DFT results

When the yttrium nickel telluride Y6NiTe5 [#12] is calculated with r2SCAN+rVV10, the reflectance (450 nm) is 31 %, the reflectance (550 nm) is 26 %, the reflectance (633 nm) is 25 % and the reflectance (650 nm) is 25 %.
We ran r2SCAN on intermetallic Zn8Ga2Al [#12] and found that its states at the Fermi level per eV per atom of its element (Zn 3d) is 0.009, its states at the Fermi level per eV per atom of its element (Ga 4s) is 0.067, its states at the Fermi level per eV per atom of its element (Ga 4p) is 0.33 and its states at the Fermi level per eV per atom of its element (Al 3p) is 0.31.
When intermetallic ZrRhZn2 [#59] is calculated with r2SCAN, the mean interband ε2 from 800 to 2500 nm is 19.
We ran r2SCAN on intermetallic Pd3Cu7 [#12] and found that its nearest neighbours (Pd–Cu) is 2.55 Å and its nearest neighbours (Cu–Cu) is 2.56 Å.
We ran r2SCAN+rVV10 shifted to the HSE06 gap on Fr2PuO3 [Cmc21] and found that its refractive index at 589 nm (along a) is 1.88, its refractive index at 589 nm (along b) is 1.97 and its refractive index at 589 nm (along c) is 1.99.
We ran r2SCAN+rVV10 on Ca4NS [#10] and found that its volume is 26.8 Å³ per atom.
When K2AgGeBr5 [#36] is calculated with r2SCAN+rVV10, the field gradient Vzz (Ag) is 12.2 ×10²¹ V/m², the field gradient's asymmetry (Ag) is 0.37, the field gradient Vzz (Ge) is -4.75 ×10²¹ V/m², the field gradient's asymmetry (Ge) is 0.25, the quadrupole coupling size (Ge) is 22.5 MHz and the highest NQR line (Ge) is 3.73 MHz.
We ran r2SCAN on Ca6PS4 [#63] and found that its elastic constant (C11) is 112 GPa, its elastic constant (C12) is 34.2 GPa, its elastic constant (C13) is 26.2 GPa, its elastic constant (C22) is 93.3 GPa, its elastic constant (C23) is 29.9 GPa and its elastic constant (C33) is 90.5 GPa.